DFT results

ωB97X-D3(BJ) gives the WO2Cl2 + BBr3 → WO2BrCl + BBr2Cl ligand-exchange transition state in the gas phase (2-step reaction in the singlet state, step 2) an absolute value of the imaginary frequency of 131 cm-1 and a Hirshfeld group charge Q of the atoms originating from the first reactant of 0.03 e.
ωB97X-D3(BJ) predicts that the transition state of the gas-phase insertion Sn(CH3)4 + SiHCl → Sn(SiHClCH3)(CH3)3 (singlet path) has an absolute value of the imaginary frequency of 283 cm-1 and a Hirshfeld group charge Q of the atoms originating from the first reactant of 0.17 e.
ωB97X-D3(BJ) gives the transition state of the gas-phase ligand exchange Hf(N(CH3)2)3Cp + Al(CH3)3 → Hf(N(CH3)2)2(CH3)Cp + Al(N(CH3)2)(CH3)2 (singlet PES) an absolute value of the imaginary frequency of 54 cm-1 and a Hirshfeld group charge Q of the atoms originating from the first reactant of 0.08 e.
ωB97X-D3(BJ) gives the transition state of the gas-phase protolysis MoO2Cl2 + HBr → MoO2BrCl + HCl (singlet path) an absolute value of the imaginary frequency of 488 cm-1 and a Hirshfeld group charge Q of the atoms originating from the first reactant of -0.05 e.
ωB97X-D3(BJ) gives the transition state of the gas-phase protolysis Ru(C2H5)Cp(CO)2 + CH3SH → Ru(C2H5)(CH3S)(CO)2 + CpH (singlet path) an absolute value of the imaginary frequency of 1141 cm-1 and a Hirshfeld group charge Q of the atoms originating from the first reactant of -0.02 e.
ωB97X-D3(BJ) predicts that the transition state of the gas-phase ligand exchange NbCp(CO)4 + AlH3 → NbH(CO)4 + AlH2Cp (2-step reaction in the singlet state, step 1) has an absolute value of the imaginary frequency of 154 cm-1, a Nb–Al distance for the extra bond between the two reactants of 3.01 Å, a bond order (Mayer) of the additional Nb···Al bonding interaction between the reactants of 0.18 and a Hirshfeld group charge Q of the atoms originating from the first reactant of 0.18 e.
ωB97X-D3(BJ) gives the saddle point for the gas-phase Ga(CH3)3 + Si2Cl6 → Ga(SiCl3)(CH3)2 + SiCl3CH3 silylation reaction (singlet PES) an absolute value of the imaginary frequency of 129 cm-1, a Ga–Cl distance for the extra bond between the two reactants of 2.56 Å, a bond order (Mayer) of the additional Ga···Cl bonding interaction between the reactants of 0.32 and a Hirshfeld group charge Q of the atoms originating from the first reactant of 0.13 e.
ωB97X-D3(BJ) gives the transition state of the gas-phase protolysis PtH(CH3)(cod) + H2 → PtH2(cod) + CH4 (singlet path, step 2 of 2; cod: 1,5-cyclooctadiene) an absolute value of the imaginary frequency of 952 cm-1, a Pt–H distance for the extra bond between the two reactants of 1.61 Å, a bond order (Mayer) of the additional Pt···H bonding interaction between the reactants of 0.57 and a Hirshfeld group charge Q of the atoms originating from the first reactant of 0.10 e.